Crystal, Symmetry, Theory, Result
NbTa₂W₂, I4mm, HSE12s, theoretical E_gap 0.00 eV
BLu, P2₁/m, r2SCAN+D3(BJ), volume 16.2 A^3/atom